At the r2SCAN level, a Ga atom (bonded to 4 O; 3.96 Å from the defect) at interstitial H (charge -1; as H on metal; nearest metals In at 1.9 Å, In at 2.2 Å, Ga at 2.6 Å, Ga at 2.6 Å and Zn at 2.8 Å) in amorphous InGaZnO4 (remark: not checked against measurements; a learned potential made the glass; usually not the lowest form at this charge; without the cell's charged background, about 0.2 eV higher per unit of positive charge; with the core hole its sign may differ) shows an initial-state Ga 1s binding-energy shift (relative to its element's mean in the defect-free film) of -0.24 eV and an initial-state Ga 1s binding-energy shift (relative to the same atom without the defect) of 0.06 eV.